[r2SCAN] Cd18N19Zr36 (space group Amm2): shear modulus = 81 GPa, Young's modulus = 203 GPa
[r2SCAN] CaGdLuO4 (space group Imma): shear modulus = 49 GPa, Young's modulus = 129 GPa
[r2SCAN+rVV10] Al2GeS4 (space group P-3m1): shear modulus = 23 GPa, Young's modulus = 59 GPa
[r2SCAN+rVV10] AlSi2Te3Zr3 (space group Pmmn): shear modulus = 47 GPa, Young's modulus = 117 GPa
[r2SCAN] FN31Si15Tc (space group R3): shear modulus = 309 GPa, Young's modulus = 708 GPa
[r2SCAN] ordered OsGe0.5Si0.5 (space group P2_1): shear modulus = 80 GPa, Young's modulus = 214 GPa
[r2SCAN] LaCrSi2 (space group Cmcm): shear modulus = 64 GPa, Young's modulus = 154 GPa
[r2SCAN] BN (space group R3m): shear modulus = 405 GPa, Young's modulus = 903 GPa [measured: BN (cubic, F-43m): shear modulus = 405 GPa (polycrystal, 298 K, binderless sintered, grain size 2-12 um); BN (hexagonal, P63/mmc): Young's modulus = 85.91 GPa (ceramic, 296 K, hot-pressed, anisotropic, parallel direction)]
[r2SCAN+U] copper(II) titanate (CuTiO3) (space group P-1): shear modulus = 63 GPa, Young's modulus = 163 GPa
[r2SCAN+rVV10] AsGaO3 (space group P-1): shear modulus = 17 GPa, Young's modulus = 41 GPa
[r2SCAN+rVV10] Al2CaLiMgSbTe4 (space group P1): shear modulus = 11 GPa, Young's modulus = 29 GPa
[r2SCAN] La6O12U (space group R-3): shear modulus = 53 GPa, Young's modulus = 140 GPa